r2SCAN run on Mg₂NiPd in P4/mmm finished: nickel 3d occupation number per atom = 9.1, Ni 3d-band center vs. E_F (occupied states) = -1.50 eV, palladium 4d occupation number per atom = 9.6, Pd 4d-band center vs. E_F (occupied states) = -3.55 eV
r2SCAN run on As₄La₂Rh₃Zn in P-4m2 finished: zinc 3d occupation number per atom = 10, Zn 3d-band center vs. E_F (occupied states) = -7.93 eV, arsenic 4s occupation number per atom = 1.6, As 4s-band center vs. E_F (occupied states) = -11.79 eV, arsenic 4p occupation number per atom = 3.6, As 4p-band center vs. E_F (occupied states) = -4.08 eV
r2SCAN run on Ni₂RhSr₂ in Immm finished: nickel 3d occupation number per atom = 9.0, Ni 3d-band center vs. E_F (occupied states) = -1.42 eV, rhodium 4d occupation number per atom = 8.7, Rh 4d-band center vs. E_F (occupied states) = -2.13 eV
r2SCAN run on CrFe₅ in Cmmm finished: chromium 3d occupation number per atom = 5.1, Cr 3d-band center vs. E_F (occupied states) = -3.09 eV, iron 3d occupation number per atom = 6.7, Fe 3d-band center vs. E_F (occupied states) = -2.73 eV